DFT results

Within r2SCAN on r2SCAN+rVV10 geometries, a surface O atom (bonded to Si, and to Si of the adsorbate; 0.9 Å below the adsorbate-free surface's top heavy atom) beside reacted SiH2(NEt2)2 (split into C4H12NSi (on O) and C4H10N (on Si)) on dehydrated amorphous SiO2 surface exposing strained silicon atoms and bearing 1.4 free OH groups per square nanometer (coverage 0.69 per nm²) (remark: one small patch, and a learned potential made the glass; the surface is metastable, as it has a lower form; other products may be lower) is found to have a Bader effective charge of oxygen in the ground state of -1.63 e and a Bader atomic charge q(O) in the core-hole final state, hole charge counted of -0.91 e.